When a single Ag adatom at a close-packed step of Ir(100) is calculated with RPBE, the energy at the lower step edge relative to the terrace is -0.093 eV.